* WMn3B4 in P21/m: DFT (r2SCAN) ρ 8.91 g/cc, energy relative to competing phases 24 meV per atom, atomization energy per atom 5.73 eV per atom, density of states at the Fermi energy 0.23 per eV per atom
* Ag2CdGeTe4 in I-42m: HSE06+D3 magnetic moment 0.0 μ_B/atom
* Ni2Rh2Ir in C2/m: r2SCAN+rVV10 (remark: the magnetic order is undecided) magnetic moment 0.2 μ_B/atom
* Al3 Fe3 Mn2 in C2/m, No. 12: DFT (r2SCAN) magnetic moment 1.6 μ_B/atom
* Al1 Nb6 Ni1 in Pm-3, No. 200: PBEsol with the coupling to phonons Sommerfeld constant γ 113.75 mJ/(mol K²)
* copper(I) gallium oxide (CuGaO2) in R-3m, No. 166, temperature: 300: Boltzmann equation in PET-MAD, on a structure that the potential relaxed and DFT didn't fractional contribution of the wave-like channel to κph at T = 300 K from the BTE using a machine-learning potential (MLP) 1.00 %, MLIP-BTE ratio of four-phonon to total scattering for heat-conducting modes at T = 300 K 16.0 %, phonon mean free path at 50% cumulative lattice thermal conductivity at 300 K (BTE, machine-learning potential) 64.1 nm, phonon thermal conductivity along a at 300 K from the BTE with MLIP force constants 17.11 W/(m K), MLIP-based phonon thermal conductivity in the b direction at 300 K from Boltzmann transport theory 17.11 W/(m K), c-axis κ_lat at 300 K from Boltzmann transport with a machine-learned force field 37.06 W/(m K)
* F2 Mg1 O2 Sn1 in Pca2_1, No. 29: DFT (r2SCAN) computed Eg 3.2 eV
* Mg3 O12 Sr1 Tl1 V3 in C2/c, No. 15: DFT (r2SCAN) ρ 4.63 g/cc, energy relative to competing phases 3 meV per atom, atomization energy per atom 5.61 eV per atom